Task: estimate the r²SCAN+U result for CrV2O6 [Pc, #7].
Answer: magnetic moment at the Cr site 2.33 Bohr magnetons

Task: estimate the r²SCAN+rVV10 result for C8H10Br2Cl4N6O2Pd [P-1, #2].
Answer: mean Cl Bader volume 29.6 Å^3

Task: estimate the r2SCAN result for BaPtIn [P2_13, #198].
Answer: nearest-neighbour Pt–In distance 2.64 Å and nearest-neighbour Ba–Pt distance 3.24 Å

Q: What does r2SCAN give for V2FePt2 [C2/m, #12]?
A: The V 3d electron count per atom (filled states) is 3.9, the band center ε_3d − EF of occupied V states is -2.10 eV, the Fe 3d electron count per atom (filled states) is 6.6, the band center ε_3d − EF of occupied Fe states is -2.99 eV, the Pt 5d electron count per atom (filled states) is 8.9 and the band center ε_5d − EF of occupied Pt states is -4.23 eV.

Task: estimate the r²SCAN+rVV10 result for Sr2Pd2Bi [C2/c, #15].
Answer: Drude plasma energy ħΩ_p 2.00 eV, root mean square (RMS) electron velocity on the Fermi surface 3.05 ×10⁵ m/s, ρ0λ product 39.8 ×10⁻¹⁶ Ω m², smallest intraband plasma frequency 1.68 eV, maximum Drude plasma frequency 2.36 eV and figure of merit ρλ along the optimal transport axis 31.9 ×10⁻¹⁶ Ω m²

Task: estimate the r2SCAN result for Tl2TiF6 [P-3m1].
Answer: Pugh's ratio B/G 3.07, longitudinal elastic wave velocity (vl) 2.76 km/s, sound velocity vT (shear mode) 1.31 km/s, average elastic wave velocity vm 1.48 km/s, θD 174 K and minimum lattice thermal conductivity 0.47 W/(m K)

Task: estimate the r2SCAN result for Ba3SrCa2W2O12 [P1].
Answer: m*_DOS (electrons) 1.6 mₑ, 300 K effective density of conduction-band states NC 5.1e+19 cm^-3, spacing of the two lowest CBs 0.42 eV, effective hole mass 4.5 mₑ, density of states effective mass of holes 10 mₑ and hole effective density of states (Nv) at room temperature 8e+20 cm^-3

Task: estimate the r²SCAN+rVV10 result for lead(II) hexanoate [P-1, #2].
Answer: volume per atom 9 Å³ per atom

Task: estimate the r2SCAN result for Sc2ZnB2 [Cmmm].
Answer: elastic constant C11 339 GPa, elastic constant C12 54.2 GPa, elastic constant C13 49.3 GPa, elastic constant C22 144 GPa, elastic constant C23 100 GPa and elastic constant C33 219 GPa

Task: estimate the r²SCAN+rVV10 result for Ba7SbSe5 [Cmcm].
Answer: Pugh's ratio B/G 1.84, longitudinal elastic wave velocity (vl) 3.46 km/s, sound velocity vT (shear mode) 1.94 km/s, average elastic wave velocity vm 2.16 km/s, θD 190 K and minimum lattice thermal conductivity 0.36 W/(m K)

Task: estimate the r²SCAN+rVV10 result for K2Ac2PaTe6 [C2/m, #12].
Answer: absolute value of the spin moment μS at the Pa site (SOC included) 0.97 Bohr magnetons and total spin magnetic moment with spin-orbit coupling 0.94 μB per formula unit

Task: estimate the r²SCAN+rVV10 result for NH4Te2·NH3 [P1, #1].
Answer: resistivity–mean free path product along the worst axis 487 ×10⁻¹⁶ Ω m²

Task: estimate the HSE06 result for Ca2MnPuO6 [R-3, #148].
Answer: calculated energy band gap 2.4 eV

Q: What does r²SCAN+U give for RbPb2CeCl8 [P2/m, #10]?
A: The absolute value of the spin moment μS at the Ce site (SOC included) is 0.98 Bohr magnetons and the total spin magnetic moment with spin-orbit coupling is 0.99 μB per formula unit.

Task: estimate the r2SCAN result for Rb2PbZnO4 [I-4].
Answer: ab-plane hole mass 2.4 mₑ and c-axis hole effective mass 0.92 mₑ

Task: estimate the r2SCAN result for CaZr4Pd5 [P4/mmm, #123].
Answer: Zr 4d electron count per atom (filled states) 2.9, band center ε_4d − EF of occupied Zr states -2.48 eV, Pd 4d electron count per atom (filled states) 9.2 and band center ε_4d − EF of occupied Pd states -3.74 eV